DFT results

When O6SrTa2 (phase not stated) is measured, the static permittivity is 110. DFT-r2SCAN predicts that O6SrTa2 in P4/mmm has a static dielectric constant κ of 99.6. r²SCAN+D4 gives C2Cl2O2Pt in Cmcm a static dielectric constant κ of 3.3. DFT-r2SCAN gives α-AlNaO2 in R-3m a static dielectric constant κ of 7.9. r²SCAN+rVV10 predicts that BClO3Si in P-1 has a static dielectric constant κ of 3.3.